DFT results

According to DFT-LDA, a 5-layer stack of BN in Ab Ca Ab Ca Ab stacking (sites lettered from the bottom, anions in capitals) (remark: not checked against measurements) has a valence band edge referenced to the upper vacuum level of -6.026 eV and a CBM energy referenced to the top-surface vacuum level of -1.799 eV.
At the r²SCAN level, wurtzite GaN alloyed with Gd at 8.33% of the cation sites ((0001) layer under equibiaxial strain of 0%, one Ga44Gd4N48 special quasi-random cell, domain-wall-free polarity inversion through the h-BN-like layered structure) shows a c-axis spontaneous polarization, half the polarization change on switching of 126.6 μC/cm².
At the r²SCAN+rVV10//rev-vdW-DF2 level, C2H4 adsorbed on Ru/Si-terminated CsCl-type RuSi(110) (remark: the same calculation in rev-vdW-DF2 missed its lab check on binding energies) shows an adsorption free energy in the harmonic approximation at 200 °C and 10 Pa of 0.13 eV, an adsorption free energy in the harmonic approximation at 300 °C and 10 Pa of 0.37 eV and an adsorption free energy in the harmonic approximation at 400 °C and 10 Pa of 0.61 eV.
At the ωB97M-V//ωB97X-D3(BJ) level, the gas-phase dissociation SnCl2(NEtMe) → SnCl(NEtMe) + Cl (remark: not checked against measurements) shows a bond dissociation energy (BDE) at 0 K of 2.25 eV.
According to PBE0-D3(BJ) on r²SCAN+rVV10 geometries, the reaction Si-CH3 + H2S → Si-SH + CH4 of one molecule with one Si-CH3 bond in Si27C18O45H54 supercell representing low-k OSG (SiCOH) with 2 terminal methyls per 3 Si (single site chosen for a low-energy product: bond length 1.84 Å, Si under attack with 3 O and 1 C neighbors, departing C with 3 H and 1 Si neighbors and angles to the bond of 110°, 111° and 111°) (remark: the glass is a bond-switching model) has a calculated zone-centre energy gap of the cell prior to the molecule's arrival of 7.88 eV, a calculated zone-centre energy gap of the cell before the neighbouring molecule reacts of 6.90 eV, a calculated zone-center band gap of the transition-state supercell of 6.01 eV and a calculated Eg (supercell, Γ, product state) of 6.98 eV.
According to HSE06 + Boltzmann transport with a constant mean free path, IrPdB in Fdd2 (r2SCAN-optimized geometry with lattice parameters c < a < b) (remark: the same calculation in r2SCAN missed its lab check) has an ordinary RH (B ∥ a, B → 0, 295 K) of -6.18 ×10⁻¹⁰ m³/C, an ordinary low-field Hall coefficient RH for B ∥ b at 295 K (negative for electrons) of -0.009 ×10⁻¹⁰ m³/C, a RH (ordinary, B → 0, B ∥ c, T = 295 K, negative if electron-like) of 0.193 ×10⁻¹⁰ m³/C and an ordinary RH at 295 K (low-field limit, directional average, negative if electron-like) of -2.00 ×10⁻¹⁰ m³/C.
At the PBEsol ΔSCF on r²SCAN+rVV10 geometries level, a surface Hf atom (bonded to 4 O, and to O of the adsorbate; 0.8 Å below the adsorbate-free surface's top heavy atom) beside intact adsorbed acetylacetone (enol) on HfO2(001) (monoclinic, clean surface) (surface coverage 0.95 nm⁻²) (remark: its lab check passed, but had no case like this; the surface is metastable, as it has a lower form; its calibration, in a metal, may not carry over; at best metastable, as a reacted form is lower; a bond of the surface opens; less sure for a transition metal in a compound) shows an EB(Hf 4f7/2) (adsorbate-free surface E_vac = 0, calibrated to one experimental line) of 21.54 eV.
According to HSE06 on r²SCAN geometries, an O atom (bonded to 2 In and 2 Zn; 3.42 Å from the defect) at an O vacancy holding two H (charge +2; as one H on metal and a hydroxyl; the missing O was bonded to 1 In, 1 Ga and 1 Zn; nearest metals Ga at 1.6 Å, Zn at 2.0 Å, Zn at 3.0 Å, In at 3.0 Å and In at 3.6 Å) in low-density a-InGaZnO4 model with ρ = 5.24 g·cm⁻³ (remark: such values missed their lab check; a learned potential made the glass) has an oxygen-17 quadrupolar coupling C_Q of -1.76 MHz.